Within r2SCAN+rVV10, the band of the skeletal bend at C bonded to Mo and O (mixed with the skeletal bend at Mo bonded to five C and O; antisymmetric Mo-C stretch of C bonded to Mo and O; the 4th highest in wavenumber of 4 such; 5 modes per cell) at the reacting site after the step Mo(CO)6 → Mo(CO)5* + CO on α-cristobalite SiO2(101) with 4.9 single silanols per nm² (1.6 nm² cell) (remark: the product may have lower forms; less sure, as it couples to atoms that were held) is found to have a share of the named motion in the band of 52 %. Within r2SCAN+rVV10, the reaction BH3(g) → BH2* + H* (dissociative adsorption) at facing atoms of two dimer rows (bare Si and bare Si) on clean Si(001)-2×1 (2.36 nm² cell) (remark: not checked against measurements; the path was followed in a higher electronic state) is found to have a reaction energy (from the separated reactants to the product) of -2.58 eV. A vacancy of O next to a vacancy of O in monoclinic HfO2 (P21/c) (charge +1, spin 1/2, on the O site with 4 Hf at a mean 2.20 Å and the O site with 3 Hf at a mean 2.08 Å, about C1 symmetry, nucleus: Hf with 6 O at 2.03 to 2.23 Å, 5.19 Å from the atom with the most spin) was studied in DD-PBE0 on HSE06 geometries (remark: hardly checked against measurements for such a metal; the orbital term is left out, and may be large; the isotropic part lacks core polarization), where its isotropic ¹⁷⁷Hf hyperfine coupling a equals 12.2 MHz and its axial ¹⁷⁷Hf hyperfine coupling b (A∥ = a + 2b) equals 1.80 MHz. An O atom (bonded to 2 In, 1 Ga and 1 Zn; to 1 In, 1 Ga and 1 Zn without the defect; 3.87 Å from the defect) at an O vacancy (charge +2; the missing O was bonded to 1 In, 1 Ga and 2 Zn; nearest metals Ga at 2.2 Å, In at 2.4 Å, Zn at 2.7 Å, Zn at 2.9 Å and Ga at 3.3 Å) in amorphous InGaZnO4 (cooled at 270 K/ps) was studied in HSE06 on r2SCAN geometries (remark: such values missed their lab check; a learned potential made the glass), where its quadrupole coupling C_Q of ¹⁷O equals -2.89 MHz. Within RPBE//rev-vdW-DF2, the reaction SiCH3* + H* → CH4* + Si* on Si-terminated tetragonal MoSi2(112) precovered with 14.5 O per nm² (1.24 nm² cell) (remark: the layer has a lower arrangement that the search missed; the surface itself rearranges; the layer rearranges into a higher form than its reference, and a lower one may exist; may include a further rebuilding of the surface) is found to have an energy of the transition state less that on the clean surface, both relative to the gas of 1.54 eV. ZB Al0.83Sc0.17N containing 2.08% indium (cation basis) (stress-free, one quasi-random Al39Sc8InN48 cell) was studied in DFT (r2SCAN) (remark: not checked against measurements), where its energy relative to the wurtzite phase equals 70.3 meV per formula unit. the reaction SiH4* → SiH3* + H* on Mo(110) precovered with 7.1 F per nm² (1.12 nm² cell) was studied in harmonic transition-state theory on optB88-vdW//rev-vdW-DF2 (remark: the same calculation in rev-vdW-DF2 missed its lab check on clean surfaces' barriers; the layer rearranges into a higher form than its reference, and a lower one may exist; an adsorbed state may be short-lived; it may split as it lands), where its log10 of the forward rate constant in s⁻¹ (200 °C) equals 12.8, its log10 of the forward rate constant in s⁻¹ (300 °C) equals 12.8 and its log10 of the forward rate constant in s⁻¹ (400 °C) equals 12.8. SiClI3* -> SiI3* + Cl* on RhSi(011) with the MnP structure, Si-terminated, in the b < a < c setting was studied in rev-vdW-DF2 (remark: this method missed its lab check; the path may rise further; only an estimate, as no saddle converged; a reactant or product has no intact minimum), where its activation barrier from the adsorbed reactant equals 0.07 eV and its energy of the transition state relative to the gas-phase reactant equals -0.88 eV. Within HSE06 on r2SCAN geometries, the single-layer Shockley stacking fault, (4,2) in Zhdanov's notation, in the (0001) plane of hexagonal SiC (P63mc, no. 186) (6H polytype, Zhdanov numbers counted towards the Si face, with 10×10²⁰ free electrons per cm³) (remark: not checked against measurements; the cell has little or no gap) is found to have a fault energy of -26.7 mJ/m². Within rev-vdW-DF2//r2SCAN+rVV10, the reaction N-H* + SiH3(NSi2H6) → N-SiH3* + disilazane (first ligand exchange) on β-Si3N4(0001) with 6.0 NH2 and 6.0 NH per nm² (1.50 nm² cell) (remark: not checked against measurements) is found to have an adsorption energy before reaction (negative if bound) of -0.40 eV, a reaction energy (from the separated reactants to the separated products) of -0.16 eV, a reaction energy (from the separated reactants to the adsorbed products, before desorption) of -0.47 eV and a desorption energy of the gaseous product of 0.31 eV. Substitutional Co on the Al site at the 1/2⟨110⟩ edge dislocation in cubic Al (Fm-3m, no. 225) (Burgers vector 1/2⟨110⟩, line along ⟨112⟩, glide plane (111), one defect per 9.8 Å of line) was studied in DFT-PBEsol, where its distance from Co to its nearest atom (in the bulk) equals 2.73 Å and its Löwdin charge of Co (in the bulk) equals 0.52 e. Te on O's site in monoclinic ZrO2 (P21/c) (on the O site with 4 Zr neighbours at a mean 2.21 Å, net spin 0 μB at charge +4 and 1 μB at charge +3) was studied in DD-r2SCAN (remark: it has rearranged away from the named sites; one charge is never the lowest (negative U); an unsure charge correction; such barriers missed their lab check, and real ones can be far lower), where its Marcus capture barrier (electron capture at charge +4) equals 0.23 eV. Within ωB97M-V/SMD//B3LYP-D4 with no outer waters, the aqueous conversion of [Ga(C6H6O7)(H2O)4]⁺ (octahedral, singlet, ligand bound by 1 alcohol O and 1 carboxyl O, protonated at carboxyl O ×2) to [Ga(C6H6O7)(H2O)3]⁺ (octahedral, singlet, ligand bound by 1 alcohol OH and 2 carboxyl O, protonated at carboxyl O and coordinated alcohol O) (balanced by liquid water; ligand, in any protonation state: citrate) (remark: not checked against measurements) is found to have a standard Gibbs energy change at 25 °C of -2.6 kJ/mol. Within BEEF-vdW on rescaled rev-vdW-DF2 geometries, a single hafnium atom substituted into the ruthenium lattice 0.7 Å beneath the (10-10) face (remark: the same calculation in rev-vdW-DF2 missed its lab check on pure metals) is found to have a substitution energy (Hf taken from solid Hf, Ru returned to solid Ru) of -1.52 eV and a segregation energy (from the like site 4.6 Å deep, negative if this site is favored) of -0.76 eV. An O atom (bonded to 3 In and 1 Ga at 1.96 to 2.35 Å) in amorphous In-Ga-Zn oxide (In:Ga:Zn = 2:1:1) (defect-free, quenched sample 1) was studied in LAK on r2SCAN geometries (remark: such values missed their lab check; a learned potential made the glass), where its quadrupole coupling C_Q of ¹⁷O equals 3.49 MHz. A hydrogen interstitial defect (H_i) in zinc blende BN (in its lowest form at each charge) was studied in hybrid DFT (HSE06) (remark: a charge isn't stable at this strain; not checked against measurements), where its change in formation energy at a hydrostatic volume change of -1.5% (charge 0) equals 194 meV and its change in formation energy at -2% biaxial strain in the (001) plane in the most favourable orientation (charge 0) equals 395 meV. Interstitial Si in NiSi (Pnma) was studied in DFT (r2SCAN) (remark: not checked against measurements; its lowest form is Si on Ni's site plus Ni interstitial), where its migration volume (along c) equals -0.2 Å³, its Vineyard attempt frequency (along c) equals 26 THz and its magnitude of the saddle's imaginary frequency (along c) equals 3.1 THz. nickel-doped Hf0.5Zr0.5O2 in the polar Pca2_1 phase, Ni on 6.25% of cation sites with compensating V_O on 3.12% of O sites (stress-free, one quasi-random Hf15Zr15Ni2O62 cell, uniform polarization reversal through the tetragonal structure) was studied in HSE06 on r2SCAN+rVV10 geometries (remark: the tetragonal structure is distorted), where its computed band gap (at the transition state) equals 4.8 eV. The reaction SiH2Cl2(g) → SiH2Cl* + Cl* (dissociative adsorption; SiH2Cl goes to the N atom and Cl to the Ga atom) at two bonded surface atoms (bare Ga and bare N) on clean GaN(11-20) (1.14 nm² cell) was studied in rev-vdW-DF2//r2SCAN+rVV10 (remark: not checked against measurements), where its adsorption energy before reaction (negative if bound) equals -0.98 eV and its reaction energy (from the separated reactants to the product) equals -2.18 eV. Benzaldehyde adsorbed on a-Al2O3 slab with 7.2 surface OH per nm² (1.11 nm² cell) was studied in transition-state theory on rev-vdW-DF2//r2SCAN+rVV10 (remark: not checked against measurements; one patch of a glass that a learned potential made; the slab has a lower form), where its Arrhenius activation energy of molecular desorption (250 °C) equals 0.96 eV, its log10 of the rate constant of molecular desorption in s⁻¹ (150 °C) equals 6.4, its log10 of the rate constant of molecular desorption in s⁻¹ (250 °C) equals 8.6, its log10 of the rate constant of molecular desorption in s⁻¹ (350 °C) equals 10.1 and its log10 of the rate constant of molecular desorption in s⁻¹ (450 °C) equals 11.1. S substituting for Si at the metastable form of the coincidence interface of C54 TiSi2(001) with N-terminated wurtzite AlN(000-1) (most stable site, one solute atom per 0.79 nm², matched at 4:9 surface cells, rotated by 0.1°, AlN strained by 2.5% and 1.9%, with a the shortest axis and c the longest) was studied in DFT (r2SCAN) (remark: an idealized interface, with no sites tried inside the AlN; the clean interface may be only metastable), where its shortest S-Si distance from the solute equals 2.24 Å, its shortest S-Ti distance from the solute equals 2.37 Å, its shortest S-Al distance from the solute equals 2.80 Å, its shortest S-N distance from the solute equals 2.94 Å, its Bader charge of the S solute equals -1.31 e and its Voronoi volume of the S solute equals 16.5 Å³. Within DFT (r2SCAN), N_O in amorphous In-Zn oxide (In:Zn = 1:3) (at an O site originally bonded to Zn at 1.98 Å, Zn at 2.03 Å, Zn at 2.04 Å, In at 2.06 Å) (remark: a learned potential made the glass; not checked against measurements, and a related check on crystals missed; one site in one model) is found to have a reaction energy of filling the O vacancy (negative if favourable) (from ½N2, charge 0 when empty and -1 when filled, Fermi level at the conduction band minimum) of 1.18 eV and a reaction energy of filling the O vacancy (negative if favourable) (from ½N2, charge +2 when empty and -1 when filled, Fermi level at the conduction band minimum) of 2.22 eV. the reaction [Ni(SO4)(H2O)5](aq) ⇌ [Ni(SO4)(OH)(H2O)4]⁻(aq) + H⁺(aq) (ligand, in any protonation state: sulfate) was studied in ωB97M-V/SMD//B3LYP-D4 with no outer waters and a literature proton hydration energy (remark: this method missed its lab check; the method's mean absolute error on like measurements is 4.1 log units), where its pKa at 25 °C equals 12.4 and its standard Gibbs energy of reaction at 25 °C equals 70.9 kJ/mol. The step along [1-10] on the (110) surface of NiAl (Pm-3m) (unreconstructed, one layer high, from the vicinal (2 2 -1) surface with terraces 5.7 Å wide, second lowest-energy edge termination in PBEsol at midway chemical potentials, whose least coordinated atom is Ni with 7 neighbours, with 0.5 fewer Al atoms per period than the crystal and its terraces would have) was studied in LDA on rescaled PBEsol geometries (remark: the same calculation in r2SCAN+rVV10 missed its lab check), where its step formation energy per period (chemical potentials midway between the pure elements' limits) equals 991 meV, its step formation energy per length (chemical potentials midway between the pure elements' limits) equals 247.0 meV/Å, its step formation energy per period (Ni-rich, at pure Ni's chemical potential) equals 636 meV and its step formation energy per period (Al-rich, at pure Al's chemical potential) equals 1346 meV.